Computed values

D022 tantalum trialuminide by EAM (force field) (remark: without LO-TO splitting) => ω_max(Γ) 277 cm^-1
Ag3AlGa2S6 (space group P31m) by rev-vdW-DF2 (remark: doubtful: it includes the strain energy of another functional's geometry) => energy of mixing ΔE_mix (reference states: AgAlS2 and AgGaS2, both in space group P3m1) 1.662 meV per atom
orthorhombic ordered Na0.25K0.75Br (space group Cmmm, No. 65) by AM05 => electron band mass 0.37 m_0
SrCaSc2As2O2 (space group Pm), on the lattice of SrCaSc2P2O2 by HSE06 => calculated lowest direct bandgap 1.084 eV
monoclinic MgBeZn4Se2Te4 (space group Cm, No. 8) by r2SCAN-L (remark: doubtful) => directionally averaged hole effective mass (harmonic mean) 0.331 m_0
Sr2MnI6 (space group P-31m) by r2SCAN+rVV10 => V/N 41.7 Å³/atom
CdSiPBi (space group I212121), +2.4% uniaxial strain along [010], other dimensions held by PET-OMat-S (machine-learned potential) => total energy per atom referenced to zero strain 3.349 meV per atom, applied uniaxial stress (σ > 0 for tension) 1.602 GPa
rhombohedral BeCd3Te4 (space group R3m, No. 160) by PBEsol (remark: doubtful) => average ε∞ 8.556, orientationally averaged refractive index in the long-wavelength limit 2.925
tetragonal Ag4CuAu3P4 (space group I-42m, No. 121) by PBEsol+D3 => DOS within ~0.4 eV of EF 0.370 states/eV per atom
LaRh2ZnIn2 (space group Cccm) by HSE06 => V/N 20.4 Å³/atom
cubic SnC2N4 (space group Pn-3m, No. 224) by r2SCAN => calculated lowest direct bandgap 4.178 eV
cubic VRu2Si (space group Fm-3m, No. 225), at 2.5 GPa by LAK (remark: not the ground state) => DOS within ~0.2 eV of EF 0.544 states/eV per atom, mean Fermi velocity ⟨vF⟩ 2.132 10⁵ m/s, degree of spin polarisation around EF 99.79 %, maximum atom-resolved spin moment 1.060 Bohr magnetons
tetragonal RuRh4Ti5 (space group P4/mmm, No. 123) by PBEsol+SOC => calculated band gap Eg 0.00 eV
tetragonal Sc3Ti3W2Zn4 (space group I4/mmm, No. 139) by PET-OMat-S (machine-learned potential) => Debye characteristic temperature from elastic data 285.0 K
cubic LiAg3TiS4 (space group P-43m, No. 215) by PBEsol => calculated band gap Eg 1.50 eV
Ti2SnS6 (space group P-3m1) by HSE06 => calculated band gap Eg 1.04 eV